Calculated properties

GaNi2La (#166); HSE06; formation energy -0.54 eV/atom
NaLi2AsBr6 (R-3); r2SCAN+D3(BJ)-ATM; formation energy -1.39 eV/atom
Li2MgSiTe4 (#121); PET-OMat-S (machine-learned potential); formation energy -0.63 eV/atom
Ti6WO12 (R-3); HSE06; formation energy -2.85 eV/atom